First-principles data

[DFT (PBEsol)] VOTe (space group Cmmm): formation energy = -1.23 eV/atom